DFT results

| Crystal | Case | Method | Remark | Result |
|---|---|---|---|---|
| amorphous InGaZnO4 with 6.9 OH per nm² | band of the O-H stretch of weakly hydrogen-bonded OH bonded to Ga (one mode per cell) at the reacting site after the step O-H* + AlMe3 → O-AlMe2* + CH4, 1.2 nm² cell | PBEsol | not checked against measurements; one small patch, and a learned potential made the glass; the product may have lower forms | IR intensity per cell with the field normal to the surface 27 km/mol |
| NH$_{2}$/NH-terminated β-Si$_{3}$N$_{4}$(0001) (6.0 NH$_{2}$ nm⁻², 6.0 NH nm⁻²) | band of the wag of CH2 bonded to two C (one mode per cell) at the reacting site after the step N-H* + Si(nPr)(OMe)3 → N-Si(nPr)(OMe)2* + MeOH, 1.5 nm² surface cell | r²SCAN+rVV10 | not checked against measurements; the product may have lower forms | IR intensity per cell with the field normal to the surface 2.1 km/mol |
| hydroxylated α-cristobalite SiO$_{2}$(101) (single silanols, 4.9 OH/nm²) | band of the Hf-O stretch of OH bonded to Hf (mixed with the bend of OH bonded to Hf; the 3rd highest in wavenumber of 3 such; 2 modes per cell) at the reacting site before the step Hf-O-H* + AlMe3 → Hf-O-AlMe2* + CH4 (earlier: HfCl4 binds at O-H and loses Cl as HCl, then H2O replaces the grafted group's Cl with OH, releasing HCl (three times)), 1.6 nm² surface cell | PBEsol | not checked against measurements; rough, from few k-points | IR intensity per cell summed over both in-plane directions 420 km/mol |
| otherwise hydrogen-saturated 2×1 silicon (001) surface | band of the scissor of NH2 bonded to Ge (one mode per cell) at the reacting site after the step NH3(g) → NH2* + H* (at the two atoms of one dimer (bare Ge and bare Ge)), 2.4 nm² surface cell | r²SCAN+rVV10 | not checked against measurements; the product may have lower forms | IR intensity per cell with the field normal to the surface 2.4 km/mol |
| Ru(0001) + 1/4 ML O (hcp hollows, 2×2) | band of the symmetric Ru-C stretch of CH bonded to two C and Ru (one mode per cell) at the reacting site after the step RuCp2 → Ru(C5H5)* + C5H5*, 1.0 nm² surface cell | r²SCAN+rVV10 | not checked against measurements; the product may have lower forms | IR intensity per cell with the field normal to the surface 2.6 km/mol |
| a-HfO$_{2}$ (6.7 OH/nm²) | band of the bend of OH bonded to two Hf (the highest in wavenumber of 4 such; one mode per cell) at the reacting site before the step O-H* + HfCl4 → O-HfCl3* + HCl, 1.2 nm² surface cell | PBEsol | not checked against measurements; one small patch, and a learned potential made the glass | IR intensity per cell with the field normal to the surface 9.8 km/mol |
| hydroxylated α-Al$_{2}$O$_{3}$(0001) with a bridging OH density of 15.3 nm⁻² | band of the bend of OH bonded to two Al (mixed with the rock of CH3 bonded to Si; the 3rd highest in wavenumber of 3 such; 3 modes per cell) at the reacting site before the step O-SiMe3* + AlMe3 → O-AlMe2* + SiMe4 (earlier: SiMe3(NMe2) binds at O-H and loses NMe2 as HNMe2), 1.4 nm² surface cell | rev-vdW-DF2 | not checked against measurements | IR intensity per cell with the field normal to the surface 28 km/mol |
| H-terminated Si$_{0.5}$Ge$_{0.5}$(100)-(2×1) (one H per dimer atom) | band of the skeletal bend at N bonded to two C and Hf (mixed with the skeletal bend at Hf bonded to three N and Si; 3 modes per cell) at the reacting site after the step Si-H* + Hf(NEtMe)4 → Si-Hf(NEtMe)3* + HNEtMe, 1.2 nm² surface cell | r²SCAN+rVV10 | not checked against measurements; one random arrangement of the alloy; the product may have lower forms | IR intensity per cell with the field normal to the surface 13 km/mol |
| bare iridium (111) substrate | band of the symmetric Ta-Cl stretch of Cl bonded to Ir and Ta (one mode per cell) at the reacting site after the step TaCl5 → TaCl4* + Cl*, 1.0 nm² surface cell | rev-vdW-DF2 | not checked against measurements; the product may have lower forms | IR intensity per cell with the field normal to the surface 0.8 km/mol |